Simulation summary

| Crystal | Symmetry | Case | Functional | Remark | Result |
|---|---|---|---|---|---|
| Hf$_{4}$NbGa$_{3}$ | I4/mcm | - | DFT-r2SCAN | - | Hf-5d N(E$_{F}$) per eV per Hf atom 0.92; Nb-4d N(E$_{F}$) per eV per Nb atom 0.79; Ga-4s N(E$_{F}$) per eV per Ga atom 0.020; Ga-4p N(E$_{F}$) per eV per Ga atom 0.22 |
| C15H11Cl2N3O2S | P-1 | - | r2SCAN+rVV10 | - | C 2p electron count per atom (filled states) 2.6; band center ε_2p − E$_{VBM}$ of occupied C states -5.10 eV; H 1s electron count per atom (filled states) 0.6; band center ε_1s − E$_{VBM}$ of occupied H states -6.45 eV; O 2p electron count per atom (filled states) 4.6; band center ε_2p − E$_{VBM}$ of occupied O states -3.61 eV |
| tin sesquiselenide (Sn$_{2}$Se$_{3}$) | R$\bar{3}$m | - | r2SCAN+rVV10 | - | density of states at the Fermi level with spin-orbit coupling 0.30 per eV per atom |
| YPd5Al7 | Imm2 | - | DFT-r2SCAN | - | average QTAIM atomic volume of Y 15.6 Å^3; average QTAIM atomic volume of Pd 23.8 Å^3; average QTAIM atomic volume of Al 10.7 Å^3 |
| Ba$_{2}$Pt$_{4}$AuGe$_{3}$ | P$\bar{4}$m2 | - | DFT-r2SCAN | - | average QTAIM atomic volume of Ba 23.4 Å^3; average QTAIM atomic volume of Pt 23.7 Å^3; average QTAIM atomic volume of Au 21.4 Å^3; average QTAIM atomic volume of Ge 16.7 Å^3 |
| ScNb3Se6 | P63/mcm | - | DFT-r2SCAN | - | electron effective mass in the ab plane 0.65 mₑ; electron mass parallel to the c-axis 0.41 mₑ |
| C6H11AlCl2O | #2 | - | DFT-HSE06 | - | theoretical band gap including spin-orbit coupling 7.34 eV |
| La2Mg3Ag2 | C2/m | - | DFT-r2SCAN | - | average QTAIM atomic volume of La 28.1 Å^3; average QTAIM atomic volume of Mg 14.2 Å^3; average QTAIM atomic volume of Ag 40.6 Å^3 |
| CrCmPoO$_{6}$ | P$\bar{3}$1c | - | DFT-r2SCAN | - | average QTAIM charge of Cr 1.95 e; average Bader charge of Cm 2.27 e; average QTAIM charge of Po 2.83 e; average QTAIM charge of O -1.18 e |
| Ba$_{3}$Pd$_{2}$Sb$_{4}$ | C2/m | - | r2SCAN+rVV10 | - | shear modulus 22.3 GPa; Young's modulus 58.1 GPa; Poisson's ratio 0.30; crystallographic density D$_{x}$ 6.79 g/cm^3; K 48.0 GPa; universal anisotropic index 0.51 |
| Ni9Zn2Sn | P4/mmm | - | DFT-r2SCAN | - | shortest Ni–Ni distance 2.48 Å; closest Ni–Zn contact distance 2.48 Å; closest Ni–Sn contact distance 2.56 Å |
| ordered Cs$_{1.5}$K$_{0.5}$CdSn | Pm | - | r2SCAN with spin–orbit coupling | - | VB spin splitting 16 meV; coefficient α of the SOC-induced valence-band spin splitting 0.11 eV Å; spin-splitting energy ΔE (CB) 0.00 meV; spin-splitting coefficient α$_{CB}$ 0.10 eV Å |
| Rb3PrTm2Te6 | C2/m | - | DFT-HSE06 | 4f levels left out | theoretical bandgap 1.9 eV |
| BaIrIn5 | P4/mmm | - | DFT-r2SCAN | - | ε″ (interband, 3 eV) 11; ε″ (interband, 5 eV) 5.6 |
| C13H16N2O2S | P-1 | - | DFT-HSE06 | - | theoretical direct gap E$_{g}$^dir 3.36 eV; theoretical band gap including spin-orbit coupling 3.24 eV |
| CaY$_{4}$In$_{5}$ | P4/mmm | - | DFT-r2SCAN | - | shear modulus 23.3 GPa; Young's modulus 61.3 GPa; Poisson's ratio 0.32; crystallographic density D$_{x}$ 6.00 g/cm^3; K 55.3 GPa; universal anisotropic index 4.7 |
| Zr2Rh3Sn2 | R3m | - | DFT-r2SCAN | - | formation energy from the elements -0.9 eV atom⁻¹ |
| Ag2Si2O5 | Pbcn | - | DFT-HSE06 | - | theoretical direct gap E$_{g}$^dir 3.18 eV; theoretical band gap including spin-orbit coupling 2.83 eV |
| Y$_{3}$ReB$_{7}$ | Cmcm | - | DFT-r2SCAN | metallic, and in good metals electrons carry most of the heat | ratio of bulk modulus to shear modulus 1.19; longitudinal sound velocity 7.44 km/s; shear wave velocity 4.69 km/s; average sound velocity 5.16 km/s; Θ$_{D}$ 673 K; κ$_{min}$ 1.8 W/m·K |
| Rb$_{3}$OI | P6$_{3}$/mmc | - | r2SCAN+rVV10 | - | electron effective mass in the ab plane 0.35 mₑ; electron mass parallel to the c-axis 0.33 mₑ |
| In$_{2}$HfBr$_{6}$ | R$\bar{3}$ | - | r2SCAN+rVV10 | - | In 5s electron count per atom (filled states) 2.0; band center ε_5s − E$_{VBM}$ of occupied In states -2.10 eV; In 5p electron count per atom (filled states) 0.8; Hf 5d electron count per atom (filled states) 2.5; Br 4p electron count per atom (filled states) 5.3; band center ε_4p − E$_{VBM}$ of occupied Br states -2.22 eV |
| Y2RuZn3 | R-3m | 99Ru Mössbauer spectrum | DFT-r2SCAN | - | isomer shift at Ru nuclei with respect to a metallic Ru absorber -0.30 mm/s; quadrupole coupling eQV_zz at the Ru site 0.11 mm/s; electric field gradient V$_{zz}$ at Ru 1.48 ×10²¹ V/m²; EFG asymmetry (Ru) 0.00 |
| Ba$_{3}$RhIn$_{3}$ | C2/m | - | DFT-r2SCAN | - | formation energy from the elements -0.5 eV atom⁻¹ |
| NbVCo$_{2}$ | P4/mmm | - | DFT-r2SCAN | - | Nb 4d electron count per atom (filled states) 4.4; mean energy of the filled niobium 4d states measured from the Fermi level -2.61 eV; V 3d electron count per atom (filled states) 3.9; mean energy of the filled vanadium 3d states measured from the Fermi level -2.00 eV; Co 3d electron count per atom (filled states) 7.7; mean energy of the filled cobalt 3d states measured from the Fermi level -2.71 eV |